Calculated properties

At the r2SCAN meta-GGA level, the (10-11) surface of Cr2Te3 (P-31c) (ending in half a plane of Cr over Te) shows a change in distance of the outermost Cr atoms from the slab midplane on relaxation of -0.64 Å.

At the r2SCAN+rVV10 level, the (100) facet of ordered SnTe0.2Se0.8 (I4) (terminated by Se over Sn) shows a change in distance of the outermost Se atoms from the slab midplane on relaxation of -0.30 Å.

At the r2SCAN meta-GGA level, the (101) facet of SrMgPdSn2 (P4/nmm) (terminated by Sr over MgSn) shows a change in distance of the outermost Sr atoms from the slab midplane on relaxation of -0.34 Å.

According to r2SCAN meta-GGA, the (010) surface of Ag2GeS3 (Cmc21) (ending in Ag2S over Ge) has a change in distance of the outermost Ag atoms from the slab midplane on relaxation of -0.82 Å and a change in distance of the outermost S atoms from the slab midplane on relaxation of 0.07 Å.